First-principles data

Task: estimate the r²SCAN result for a (0 0 1) slab of Ni-Sn compound Ni3Sn in No. 59 (13.5 Å film).
Answer: density of states within about 0.2 eV of the Fermi level 0.865 states/eV per atom

Q: What does MS1 give for Zr2PdS6 (zirconium palladium sulfide) in No. 2 (remark: doubtful: it includes the strain energy of another functional's geometry)?
A: The formation energy is -1.08 eV per atom.

Q: What does r²SCAN give for La4Co3PdGe4N4 in No. 121?
A: The volume is 16.2 Å³ per atom.

Q: What does GGA-PBEsol give for a (0 1 0) slab of Cd2HgO3 (cadmium mercury oxide) in No. 44 (21.7 Å film)?
A: The surface energy is 0.77 J/m².

Task: estimate the r2SCAN+D3(BJ)-ATM result for S substituting for Te (site 3 of 4) in Cd2ZnSeTe2 in P3m1 (1 in 16).
Answer: substitution energy -0.68 eV

Task: estimate the HSE result for a neutral In vacancy (site 3 of 3) in In3GaAl3N7 in R3m (42-atom cell).
Answer: computed widest gap near the Fermi level 0.572 eV, computed gap between filled and empty levels 0.572 eV, net spin moment of the cell 3 μB and largest spin moment on one atom 0.532 μB

Task: estimate the r2SCAN+rVV10 result for a neutral iron antisite on the tin site (Fe(Sn)) in Ta-Mn-Fe-Sn compound TaMnFeSn in No. 216 (32-atom cell) (remark: doubtful: the moment doesn't fit the electron count, so bands are partly filled on this k-mesh).
Answer: net spin moment of the cell 38.96 μB and largest spin moment on one atom 3.111 μB

Task: estimate the GGA-PBEsol result for indium at the tungsten position (In(W)) in a sheet of ordered W0.5Mo0.5S0.5Se1.5 (1 in 6) (remark: doubtful).
Answer: work function 5.36 eV

Q: What does r²SCAN give for the Mg-Ni-Ag compound MgNi4Ag4 in No. 139?
A: The density is 8.974 g/cm³, the mean distance to the nearest neighbour is 2.537 Å, the lattice constant a is 8.200 Å, the lattice constant c is 3.801 Å and the mean distance from Ni to its 12 nearest neighbours is 2.672 Å.

Task: estimate the AM05 result for L12 Co3Pd.
Answer: net magnetic moment 1.39 μB per atom

Q: What does N12 give for HfZr4TiN6 (hafnium zirconium titanium nitride) in No. 99?
A: The density of states within about 0.4 eV of the Fermi level is 0.374 states/eV per atom.

Q: What does mBEEF give for ordered Hf0.5Zr3Ti2.5FeSe2 in No. 8 (remark: doubtful: it includes the strain energy of another functional's geometry)?
A: The energy of mixing from Hf3Zr3FeSe2 and Zr3Ti3FeSe2 in the P31m structure is 8.884 meV/atom.

Q: What does MACE-MPA-0 (machine-learned potential) give for a (1 0 0) slab of ErFe2B2 (erbium iron boride) in No. 139 (3.6 Å film)?
A: The surface energy is 2.05 J/m².

Task: estimate the vdW-DF3-opt1 result for a (1 1 0) slab of Ta-Nb-Ru compound Ta2Nb2Ru in No. 139 (6.8 Å film).
Answer: work function 4.66 eV

Task: estimate the r2SCAN+rVV10 result for TaCo6Si6 (tantalum cobalt silicide) in No. 191.
Answer: volume 11.4 Å³ per atom

Q: What does PET-OMat-S (machine-learned potential) give for SrFeRuO6 in P312?
A: The bulk modulus is 87 GPa.

Task: estimate the TM result for Ge6C in R3m.
Answer: density of states within about 0.4 eV of the Fermi level 0.101 states/eV per atom

Q: What does BEEF-vdW give for a neutral calcium vacancy defect (Vac(Ca)) (next to 3 Ca, 1 In and 12 Rh) in Ca-Rh-In compound Ca3Rh8In in No. 8 (36-atom cell)?
A: The density of states within about 0.4 eV of the Fermi level is 1.065 states/eV per atom.

Q: What does r2SCAN+SOC give for a (1 0 0) slab of V-Ir compound V9Ir in No. 12 (12.0 Å film)?
A: The density of states within about 0.2 eV of the Fermi level is 1.273 states/eV per atom.

Task: estimate the LDA result for Sb substituting for Ge in Cu9Al2Ge in P4/mmm (1 in 4).
Answer: density of states within about 0.4 eV of the Fermi level 0.302 states/eV per atom

Q: What does HISS give for bismuth at the scandium position (Bi(Sc)) in MgScInS4 (magnesium scandium indium sulfide) in No. 74 (1 in 4)?
A: The computed widest gap near the Fermi level is 1.518 eV and the computed gap between filled and empty levels is 1.518 eV.

Task: estimate the r²SCAN result for germanium at the gallium position (Ge(Ga)) in Sr-Zn-Ga compound SrZn3Ga in No. 107 (1 in 5).
Answer: lattice constant a 4.329 Å, lattice constant c 10.67 Å, mean distance from the doped site to its 5 nearest neighbours 2.573 Å and change in volume per atom -0.318 %

Q: What does vdW-DF-C09 give for La4PtPd3 in Pmm2?
A: The density of states within about 0.4 eV of the Fermi level is 0.776 states/eV per atom.

Q: What does HISS give for the (10-11) surface of ScCo6Ge6 in P6/mmm (3.8 Å film)?
A: The density of states within about 0.2 eV of the Fermi level is 0.376 states/eV per atom.

Q: What does GGA-PBEsol give for a neutral Si vacancy (site 2 of 2) in NpSi3 in P4/mmm (32-atom cell, Np-rich)?
A: The formation energy is 1.59 eV.

Q: What does HSE give for the (010) surface of CaAs2 in P21/m (5.7 Å film)?
A: The electron affinity is 3.71 eV.

Q: What does r2SCAN+rVV10 give for lead at the tin position (Pb(Sn)) (4-fold site) in Ca-Rh-Ga-Sn compound Ca2Rh4GaSn3 in No. 21 (1 in 9)?
A: The substitution energy is 0.91 eV.

Task: estimate the GGA-PBEsol result for a neutral gallium vacancy defect (Vac(Ga)) (3-fold site) in Ca-Mg-Ga compound Ca3Mg2Ga4 in No. 12 (27-atom cell).
Answer: density of states within about 0.4 eV of the Fermi level 0.522 states/eV per atom

Task: estimate the r²SCAN result for a neutral tellurium vacancy defect (Vac(Te)) (next to 2 Cd and 2 Mg) in ordered Mg0.4Cd0.6Se0.4Te0.6 in No. 44 (30-atom cell, from the pure elements).
Answer: formation energy 3.07 eV

Task: estimate the MS-B86bl result for an YRhPO(1 0 0) slab in No. 129 (7.8 Å film) (remark: doubtful: it includes the strain energy of another functional's geometry).
Answer: surface energy 1.12 J/m²

Q: What does optB88-vdW give for a (101) film of RbIF (about 8 Å thick (on the ordered crystal's own axes), with Na for the outermost Rb)?
A: The electron affinity is 3.68 eV.

Q: What does GGA-PBEsol give for Sc4Ru3Si (scandium ruthenium silicide) in No. 123?
A: The elastic constant C33 is 218.5 GPa, the elastic constant C44 is 60.68 GPa, the Poisson's ratio (Hill average) is 0.307, the longitudinal speed of sound in a polycrystal is 5.844 km/s, the transverse speed of sound in a polycrystal is 3.084 km/s and the elastic Debye temperature is 406.1 K.